Q: What does DFT-HSE06 give for Mg2B (space group R-3m)?
A: The electronic DOS in a window of about ±0.2 eV centered on the Fermi energy is 0.244 states/eV per atom.

Q: What does DFT-HSE06 give for PdGa$_7$ (space group Fm$\bar{3}$m)?
A: The formation energy per atom is -0.1 eV/atom.

Task: estimate the r2SCAN+rVV10 result for CoC$_2$N$_2$S$_2$ (space group C2/m).
Answer: distance from sulfur to the closest atom in its first coordination shell 1.640 Å and distance from S to its farthest first-shell neighbor 1.640 Å

Task: estimate the DFT-HSE06 result for MgPdCuGe (space group F$\bar{4}$3m).
Answer: electronic DOS in a window of about ±0.2 eV centered on the Fermi energy 0.222 states/eV per atom and mean Fermi velocity ⟨v$_F$⟩ 11.65 10⁵ m/s

Q: What does DFT-PBEsol give for In$_2$Al$_2$AsBi$_3$ (space group P3m1) (remark: without LO-TO splitting)?
A: The highest-frequency Γ mode without LO–TO splitting is 328 cm^-1.

Task: estimate the r2SCAN+rVV10+SOC result for Au$_3$Pd (space group Pmm2).
Answer: electronic DOS in a window of about ±0.2 eV centered on the Fermi energy 0.320 states/eV per atom and mean Fermi velocity ⟨v$_F$⟩ 9.161 10⁵ m/s

Q: What does PBEsol+SOC give for Sr5LaMg2Ag4 (space group I4/mmm)?
A: The electronic DOS in a window of about ±0.4 eV centered on the Fermi energy is 0.781 states/eV per atom.

Task: estimate the PBE0 result for Al$_4$NPAs$_2$ (space group I$\bar{4}$).
Answer: calculated electronic band gap 2.3 eV

Q: What does Hartree-Fock give for gamma-Ge$_3$N$_4$ (space group Fd$\bar{3}$m) (uniaxial strain ε = +1% along [001])?
A: The calculated min. direct gap is 11.04 eV.

Q: What does SevenNet-0 (machine-learned potential) give for La5In (space group P4/mmm) (remark: doubtful: it relaxed to a cell whose proportions differ from the given one's by over 8%)?
A: The bulk modulus K is 31 GPa.

Q: What does DFT-r2SCAN give for Ge$_2$SnSSe$_2$ (space group I4mm)?
A: The average volume per atom is 24 Å3/atom.

Task: estimate the DFT-PBEsol result for NaLa$_2$C$_3$O$_9$F (space group P$\bar{6}$m2).
Answer: G$_H$ 37.53 GPa, Young's modulus (Voigt–Reuss–Hill average) 99.70 GPa, elastic constant C$_{11}$ 175.8 GPa, elastic constant C$_{12}$ 83.91 GPa and elastic constant C$_{13}$ 50.57 GPa

Task: estimate the DFT-HSE06 result for Pd$_5$Al (space group C2/m).
Answer: electronic DOS in a window of about ±0.2 eV centered on the Fermi energy 0.403 states/eV per atom

Task: estimate the MACE-MPA-0 (machine-learned potential) result for CuInSn$_2$O$_6$ (space group R3).
Answer: elastic constant C$_{44}$ 34.48 GPa, ν$_{VRH}$ 0.320, longitudinal sound speed in the polycrystalline material 5.114 km s⁻¹, polycrystalline shear wave velocity 2.632 km s⁻¹ and θ$_D$ from the mean sound velocity 375.2 K

In the lab, CaCO3 (calcite, R-3c) shows a formation enthalpy of -1206.9 kJ/mol (298 K).
Task: estimate the DFT-HSE06 result for CaCO$_3$ (space group Ama2).
Answer: formation energy per atom -2.3 eV/atom

Q: What does DFT-r2SCAN give for WMoSiGe3 (space group Amm2)?
A: The electronic DOS in a window of about ±0.2 eV centered on the Fermi energy is 0.129 states/eV per atom, the direction-averaged Drude plasma frequency is 2.328 eV and the ⟨ρλ⟩ (orientational average) is 54.68 10⁻¹⁶ Ω m².

Task: estimate the r2SCAN0 result for KZnP (space group P4/nmm).
Answer: calculated electronic band gap 2.0 eV

Task: estimate the GAM result for Ga$_4$SiGeS$_2$ (space group I$\bar{4}$).
Answer: ΔH$_{mix}$ relative to Ga$_2$GeS (I$\bar{4}$2d) and Ga$_2$SiS (I$\bar{4}$2d) 2.910 meV atom⁻¹

Q: What does PET-OMat-S (machine-learned potential) give for Cu$_2$Si (space group Immm)?
A: The bulk modulus K is 131 GPa.

Q: What does DFT (LDA) give for Hg2CuTi-type Ti$_2$CoGe?
A: The net spin moment is 0.7 Bohr magnetons per atom.

Task: estimate the DFT-HSE06 result for InAl3As2Sb2 (space group R3m) (-3% biaxial strain in the (0001) plane) (remark: without LO-TO splitting).
Answer: highest-frequency Γ mode without LO–TO splitting 381 cm^-1

Task: estimate the PET-OMAD-S (machine-learned potential) result for MgYCu3Ag (space group R3m) (remark: without LO-TO splitting).
Answer: highest-frequency Γ mode without LO–TO splitting 258 cm^-1

Task: estimate the MVS result for InAl3Sb4 (space group I-42m) (-1% biaxial strain in the (100) plane).
Answer: calculated electronic band gap 1.7 eV

Task: estimate the Stillinger-Weber (force field) result for Cd$_2$Zn$_4$S$_5$Se (space group R3m).
Answer: G$_H$ 35.17 GPa, Young's modulus (Voigt–Reuss–Hill average) 92.07 GPa, elastic constant C$_{11}$ 132.9 GPa, elastic constant C$_{12}$ 54.86 GPa, elastic constant C$_{13}$ 53.27 GPa and elastic constant C$_{33}$ 134.8 GPa